Simulation summary

Q: What does DFT (PBE) give for BeFeNi2 in P4/mmm (+0.75% biaxial strain in the (001) plane)?
A: The V/N is 10.1 Å³ per atom.

Q: What does PET-OMAD-S (machine-learned potential) give for AgCu2Al6 in P2/m?
A: The B0 is 87 GPa.

Task: estimate the r2SCAN meta-GGA result for B2 NiSi.
Answer: enthalpy of formation -0.24 eV per atom
As measured, NiSi (Pnma) has a formation enthalpy of -89.9 kJ/mol (298 K).

Q: What does HSE06 hybrid DFT give for GeLi8O6 in P6_3cm (+4.5% uniaxial strain along [1-100])?
A: The calculated minimum direct band gap is 5.596 eV.